[r²SCAN] an SnS-type monolayer of SnGeTe2 (Ge and Te above, Sn and Te below), relaxed from a polar start (remark: not checked against measurements; another form is lower than the polar one): lattice constant along the armchair axis = 4.717 Å, lattice constant along the zigzag axis = 4.319 Å, thickness between its outer atomic planes = 2.90 Å, polar displacement of the metals along the armchair axis = 0.404 Å, in-plane 2D polarization = 360 pC/m, electrostatic potential step (vacuum above minus below) = -0.316 V